Simulation summary

Task: estimate the DFT (r2SCAN) result for an In atom (bonded to 5 O; 3.60 Å from the defect) at an O vacancy holding one H (charge +1; as H on metal; the missing O was bonded to 1 Ga and 2 Zn; nearest metals Ga at 1.8 Å, Zn at 1.9 Å, Zn at 2.1 Å, Zn at 2.9 Å and Ga at 3.3 Å) in amorphous In-Ga-Zn-O (In:Ga:Zn = 2:1:3) (remark: not checked against measurements; a learned potential made the glass; without the cell's charged background, about 0.2 eV higher per unit of positive charge; with the core hole its sign may differ).
Answer: initial-state In 1s core-level binding energy shift relative to the In average in the defect-free film 0.13 eV and initial-state In 1s core-level shift (CLS) from the same atom's binding energy in the pristine structure 0.05 eV

Q: What does DFT (r2SCAN) give for an In atom (bonded to 5 O; 3.50 Å from the defect) at an O vacancy with one H 2.5 Å away (charge -1; as H on metal; the missing O was bonded to 2 In and 1 Ga; the metals nearest to the vacant site are In at 1.4 Å, Ga at 1.6 Å, In at 2.2 Å, In at 3.2 Å and In at 3.5 Å) in amorphous In-Ga-Zn-O (In:Ga:Zn = 10:1:1) (remark: not checked against measurements; a learned potential made the glass; metals trap two of the electrons, and in HSE06 such forms are almost never as stable as charge +1; without the cell's charged background, about 0.2 eV higher per unit of positive charge; with the core hole its sign may differ)?
A: The initial-state In 1s core-level binding energy shift relative to the In average in the defect-free film is 0.09 eV and the initial-state In 1s core-level shift (CLS) from the same atom's binding energy in the pristine structure is 0.03 eV.

Task: estimate the DFT (r2SCAN) result for an In atom (bonded to 6 O; to 5 O without the defect; 2.91 Å from the defect) at interstitial H (charge -1; as a hydroxyl; nearest metals Zn at 2.4 Å, Zn at 2.7 Å, In at 2.7 Å, In at 2.9 Å and In at 2.9 Å) in amorphous In-Ga-Zn-O (In:Ga:Zn = 3:1:1) (remark: not checked against measurements; a learned potential made the glass; metals trap two of the electrons, and in HSE06 such forms are almost never as stable as charge +1; includes a lasting rearrangement of the glass; without the cell's charged background, about 0.2 eV higher per unit of positive charge; with the core hole its sign may differ).
Answer: initial-state In 1s core-level binding energy shift relative to the In average in the defect-free film 0.11 eV and initial-state In 1s core-level shift (CLS) from the same atom's binding energy in the pristine structure 0.16 eV

Q: What does DFT (r2SCAN) give for an In atom (bonded to 5 O; 2.62 Å from the defect) at interstitial H (charge -1; as a hydroxyl; nearest metals In at 2.6 Å, In at 2.7 Å, In at 3.2 Å, In at 3.2 Å and In at 3.4 Å) in amorphous In-Zn mixed oxide with a molar In-to-Zn ratio of 1:1 (remark: not checked against measurements; a learned potential made the glass; it may ionize in a larger cell; metals trap two of the electrons, and in HSE06 such forms are almost never as stable as charge +1; without the cell's charged background, about 0.2 eV higher per unit of positive charge; with the core hole its sign may differ)?
A: The initial-state In 1s core-level binding energy shift relative to the In average in the defect-free film is -0.10 eV and the initial-state In 1s core-level shift (CLS) from the same atom's binding energy in the pristine structure is -0.04 eV.